Zr3Ta5Si8 [Pm]
functional: DFT (r2SCAN)
density: 9.110 g/cm3
average nearest-neighbor distance ⟨d_NN⟩: 2.530 Å
cell length a: 6.644 Å
b lattice parameter: 3.773 Å
lattice parameter c: 10.20 Å
interaxial angle β in the conventional cell: 90.34 °

MoW5Ir4Ni2 [Cm, no. 8], -1.2% (001) biaxial strain
functional: SOGGA
calculated bandgap energy: 0.00 eV

Co2Mg3 [P-3m1, no. 164]
functional: PBEsol+SOC
mean density of states in a window of roughly ±0.2 eV centred on E_F: 1.272 states/eV per atom
largest single-site spin moment (m_max): 1.070 μB
maximum absolute local orbital moment: 0.107 μB

Sc5RhCu4 [P4/mmm, no. 123]
functional: DFT-PBEsol
ΔH_f: -0.41 eV/atom